Computed values

formula  case  theory  remark  initial-state chemical shift of the O 1s binding energy from its mean in the defect-free film [eV]  change in the atom's initial-state O 1s binding energy on introducing the defect [eV]
Ga$_{2}$O$_{3}$ (amorphous)  O atom (bonded to 3 Ga; 3.05 Å from the defect) at interstitial H (charge -1; as a hydroxyl; nearest metals Ga at 2.4 Å, Ga at 2.5 Å, Ga at 2.7 Å, Ga at 2.7 Å and Ga at 2.8 Å)  DFT-r2SCAN  not checked against measurements; a learned potential made the glass; metals trap two of the electrons; without the cell's charged background, about 0.2 eV higher per unit of positive charge; with the core hole its sign may differ  -0.12  0.05
amorphous In-Ga-Zn oxide (In:Ga:Zn = 3:1:2)  O atom (bonded to 1 In and 2 Ga; 3.89 Å from the defect) at an O vacancy holding two H (charge 0; as two H on metals; the missing O was bonded to 4 In; nearest metals In at 2.1 Å, In at 2.2 Å, In at 2.5 Å, In at 2.5 Å and Ga at 3.6 Å)  DFT-r2SCAN  not checked against measurements; a learned potential made the glass; with the core hole its sign may differ  0.21  0.09
amorphous GaZnO_x (Ga/Zn = 1/5)  O atom (neighbours Ga at 1.91 Å (which has 4 O), Zn at 1.96 Å (4 O), Zn at 1.98 Å (3 O), Zn at 1.98 Å (3 O); 2.64 Å from the defect) at an O vacancy holding one H (charge +1; as H on metal; the missing O was bonded to 5 Zn; nearest metals Zn at 2.1 Å, Zn at 2.1 Å, Zn at 2.4 Å, Zn at 2.4 Å and Zn at 2.8 Å)  DFT-r2SCAN  not checked against measurements; a learned potential made the glass; without the cell's charged background, about 0.2 eV higher per unit of positive charge; with the core hole its sign may differ  0.69  0.52
amorphous In-Ga-Zn oxide (In:Ga:Zn = 2:1:3)  O atom (bonded to 1 In and 2 Zn; 3.04 Å from the defect) at an O vacancy (charge +2; the missing O was bonded to 2 In and 2 Zn; nearest metals Zn at 2.1 Å, In at 2.3 Å, In at 2.3 Å, Zn at 2.4 Å and Zn at 3.5 Å)  DFT-r2SCAN  not checked against measurements; a learned potential made the glass; without the cell's charged background, about 0.2 eV higher per unit of positive charge; with the core hole its sign may differ  0.23  0.32